1. gas-phase reaction MoO2Br2 + HOSiH2OSiH2OH → MoO2(OSiH2OSiH2OH)Br + HBr, second reactant: a molecular model of a pair of neighbouring silanols; surface modeled: silica: ωB97X-D3(BJ) (remark: the new group bends back onto the metal, which a surface may not allow) reaction entropy at 298 K and 1 bar -49.1 J/(mol K), zero-point contribution to the reaction enthalpy -9.0 kJ/mol
2. the gas-phase reaction HfCpCl3 + cyclo[OSiH2OSiH2OSiH2] → Hf(OSiH2OSiH2OSiH2Cl)CpCl2, second reactant: a molecular model of a siloxane ring of three Si; surface modeled: silica: ωB97X-D3(BJ) reaction entropy at 298 K and 1 bar -166.6 J/(mol K), zero-point contribution to the reaction enthalpy 0.9 kJ/mol